Computed values

Formula	Symmetry	Functional	Result
RaEu2F8	C2/m	DFT-r2SCAN	Bader partial charge averaged over Ra sites 1.79 e; Bader partial charge averaged over Eu sites 2.32 e; Bader partial charge averaged over F sites -0.80 e
Ag3Ga3SiSe8	P-4	r²SCAN+rVV10	Bader partial charge averaged over Ag sites 0.34 e; Bader partial charge averaged over Ga sites 1.09 e; Bader partial charge averaged over Si sites 2.19 e; Bader partial charge averaged over Se sites -0.81 e
CaLuAgS$_{3}$	C2/m, #12	DFT-r2SCAN	Bader partial charge averaged over Ag sites 0.35 e; Bader partial charge averaged over Ca sites 1.56 e; Bader partial charge averaged over Lu sites 1.99 e; Bader partial charge averaged over S sites -1.30 e
Cm4VO4Se4	C2/m	DFT-r2SCAN	⟨q$_{Bader}$⟩(Cm) 1.98 e; Bader partial charge averaged over V sites 1.77 e; Bader partial charge averaged over O sites -1.29 e; Bader partial charge averaged over Se sites -1.13 e
Sc-Cu-Bi compound ScCuBi2	P4/nmm	DFT-r2SCAN	Bader partial charge averaged over Sc sites 1.50 e; Bader partial charge averaged over Cu sites -0.26 e; Bader partial charge averaged over Bi sites -0.62 e
KEuPdO3	C2/m	DFT-r2SCAN	Bader partial charge averaged over K sites 0.82 e; Bader partial charge averaged over Eu sites 1.99 e; Bader partial charge averaged over Pd sites 0.79 e; Bader partial charge averaged over O sites -1.20 e
SrMg$_{2}$Sn$_{2}$O$_{7}$	I4/mmm, #139	DFT-r2SCAN	Bader partial charge averaged over Sr sites 1.66 e; Bader partial charge averaged over Mg sites 1.75 e; Bader partial charge averaged over Sn sites 2.60 e; Bader partial charge averaged over O sites -1.48 e
Cs$_{2}$SnICl$_{3}$	I4mm, #107	r²SCAN+rVV10	Bader partial charge averaged over Cs sites 0.86 e; Bader partial charge averaged over Sn sites 1.28 e; Bader partial charge averaged over I sites -0.73 e; Bader partial charge averaged over Cl sites -0.76 e
Ba$_{2}$Ru$_{2}$Ga$_{5}$	P4/mmm, #123	DFT-r2SCAN	Bader partial charge averaged over Ba sites 1.30 e; Bader partial charge averaged over Ru sites -1.08 e; Bader partial charge averaged over Ga sites -0.09 e
CsYZnO$_{3}$	Cmcm, #63	DFT-r2SCAN	Bader partial charge averaged over Cs sites 0.84 e; Bader partial charge averaged over Y sites 2.20 e; Bader partial charge averaged over Zn sites 1.15 e; Bader partial charge averaged over O sites -1.40 e
YFe$_{6}$Zn$_{6}$	Immm, #71	DFT-r2SCAN	Bader partial charge averaged over Y sites 1.68 e; Bader partial charge averaged over Fe sites -0.11 e; Bader partial charge averaged over Zn sites -0.17 e
La$_{3}$CoAl$_{3}$Ge$_{2}$	P$\bar{6}$2m, #189	DFT-r2SCAN	Bader partial charge averaged over La sites 1.33 e; Bader partial charge averaged over Co sites -1.48 e; Bader partial charge averaged over Al sites 0.30 e; Bader partial charge averaged over Ge sites -1.70 e
Ba$_{5}$Sr$_{4}$Mg$_{2}$	Pbam, #55	DFT-r2SCAN	Bader partial charge averaged over Ba sites 0.63 e; Bader partial charge averaged over Sr sites -0.04 e; Bader partial charge averaged over Mg sites -1.50 e
PuRuB4	Cmmm	DFT-r2SCAN	Bader partial charge averaged over Pu sites 1.56 e; Bader partial charge averaged over Ru sites 0.07 e; Bader partial charge averaged over B sites -0.41 e
Ca$_{2}$IrCuAl	Imm2, #44	DFT-r2SCAN	Bader partial charge averaged over Ca sites 1.33 e; Bader partial charge averaged over Ir sites -2.72 e; Bader partial charge averaged over Cu sites -0.96 e; Bader partial charge averaged over Al sites 1.02 e
SrAg$_{3}$F$_{6}$	Cmmm, #65	DFT-r2SCAN	Bader partial charge averaged over Ag sites 0.92 e; Bader partial charge averaged over Sr sites 1.73 e; Bader partial charge averaged over F sites -0.75 e
Sr3MgPd8	R3m	DFT-r2SCAN	Bader partial charge averaged over Sr sites 1.33 e; Bader partial charge averaged over Mg sites 1.49 e; Bader partial charge averaged over Pd sites -0.68 e
Ru$_{2}$WAl	P4/mmm, #123	DFT-r2SCAN	Bader partial charge averaged over Ru sites -1.40 e; Bader partial charge averaged over W sites 0.74 e; Bader partial charge averaged over Al sites 2.05 e
C16H17N3O2	P-1	r²SCAN+rVV10	Bader partial charge averaged over C sites 0.25 e; Bader partial charge averaged over H sites 0.15 e; Bader partial charge averaged over O sites -1.28 e; Bader partial charge averaged over N sites -1.33 e
KAgSn2Br6	P1	r²SCAN+rVV10	Bader partial charge averaged over K sites 0.86 e; Bader partial charge averaged over Ag sites 0.53 e; Bader partial charge averaged over Sn sites 1.15 e; Bader partial charge averaged over Br sites -0.62 e
La$_{6}$AgIn$_{2}$	P$\bar{6}$2m, #189	DFT-r2SCAN	Bader partial charge averaged over La sites 0.79 e; Bader partial charge averaged over Ag sites -1.63 e; Bader partial charge averaged over In sites -1.55 e
Ca$_{5}$NbN$_{5}$	Cm, #8	DFT-r2SCAN	Bader partial charge averaged over Ca sites 1.43 e; Bader partial charge averaged over Nb sites 2.16 e; Bader partial charge averaged over N sites -1.87 e
SrPdIn$_{2}$Ge	I4mm, #107	DFT-r2SCAN	Bader partial charge averaged over Sr sites 1.41 e; Bader partial charge averaged over Pd sites -0.97 e; Bader partial charge averaged over In sites 0.20 e; Bader partial charge averaged over Ge sites -0.84 e
Rh$_{2}$ZrAl	P4/mmm, #123	DFT-r2SCAN	Bader partial charge averaged over Rh sites -1.73 e; Bader partial charge averaged over Zr sites 1.52 e; Bader partial charge averaged over Al sites 1.94 e
ScHfTi$_{2}$As$_{2}$	I4mm, #107	DFT-r2SCAN	Bader partial charge averaged over Sc sites 1.47 e; Bader partial charge averaged over Hf sites 1.17 e; Bader partial charge averaged over Ti sites 0.69 e; Bader partial charge averaged over As sites -2.02 e
EuYAuTe$_{3}$	Cmcm, #63	r²SCAN+rVV10	Bader partial charge averaged over Eu sites 1.42 e; Bader partial charge averaged over Y sites 1.85 e; Bader partial charge averaged over Au sites -0.48 e; Bader partial charge averaged over Te sites -0.93 e
MgCr$_{7}$(SO$_{4}$)$_{12}$	P1, #1	r²SCAN+U	Bader partial charge averaged over Mg sites 1.80 e; Bader partial charge averaged over Cr sites 2.05 e; Bader partial charge averaged over S sites 4.14 e; Bader partial charge averaged over O sites -1.37 e
CaMg$_{5}$(CO$_{3}$)(PO$_{4}$)$_{3}$(OH)	P$\bar{1}$, #2	r²SCAN+rVV10	Bader partial charge averaged over Ca sites 1.66 e; Bader partial charge averaged over Mg sites 1.77 e; Bader partial charge averaged over H sites 0.60 e; Bader partial charge averaged over C sites 2.40 e; Bader partial charge averaged over P sites 3.88 e; Bader partial charge averaged over O sites -1.57 e
Eu$_{5}$Pt$_{2}$	C2/c, #15	DFT-r2SCAN	Bader partial charge averaged over Eu sites 0.89 e; Bader partial charge averaged over Pt sites -2.22 e
Th3Ir2Ge4	C2/m	DFT-r2SCAN	Bader partial charge averaged over Th sites 1.86 e; Bader partial charge averaged over Ir sites -1.57 e; Bader partial charge averaged over Ge sites -0.61 e
Na2H2P2O6·6H2O	C2/c	r²SCAN+rVV10	Bader partial charge averaged over Na sites 0.89 e; Bader partial charge averaged over H sites 0.63 e; Bader partial charge averaged over P sites 3.04 e; Bader partial charge averaged over O sites -1.39 e
Sr$_{2}$SnGe	Amm2, #38	DFT-r2SCAN	Bader partial charge averaged over Sr sites 1.32 e; Bader partial charge averaged over Sn sites -1.23 e; Bader partial charge averaged over Ge sites -1.42 e